Simulation summary

Zn2TiSnO6 [R3]
functional: rev-vdW-DF2
remark: doubtful: it includes the strain energy of another functional's geometry
formation energy: -2.11 eV/atom